Computed values

* tetragonal BiThTe [P4/nmm, No. 129]: r²SCAN, intrinsic part, bands filled at 300 K spin Hall conductivity in r2SCAN 12 ħ/e S/cm, spin Hall conductivity in r2SCAN with the spin along its own flow 103 ħ/e S/cm
* HgInSb [P63/mmc]: r²SCAN, intrinsic part, bands filled at 300 K spin Hall conductivity in r2SCAN 638 ħ/e S/cm, spin Hall conductivity in r2SCAN with the spin along its own flow 198 ħ/e S/cm